Calculated properties

PBEsol predicts that FeW (space group No. 123) (m/n superlattice, m = 3, n = 3) has a density of 14.85 g/cm³, a mean distance to the nearest neighbour of 2.567 Å, a lattice constant a of 3.049 Å, a lattice constant c of 8.650 Å, a mean distance from W to its 8 nearest neighbours of 2.652 Å and a mean distance from Fe to its 8 nearest neighbours of 2.539 Å.

Measurements on AuSn4 (phase not stated) find a formation enthalpy of -9.25 kcal/mol (298.15 K). r2SCAN+rVV10 gives eta-AuSn₄ (space group No. 68) (remark: doubtful: it includes the strain energy of another functional's geometry) an energy of formation of -0.01 eV/atom.

PBE predicts that Zn₂SeS (space group No. 156) (m/n superlattice, m = 2, n = 2) has a hole mass (harmonic mean over directions) of 0.328 m_e.

PBE gives SrNaInHg (space group No. 129) (m/n superlattice, m = 1, n = 1) a calculated band gap of 0.00 eV.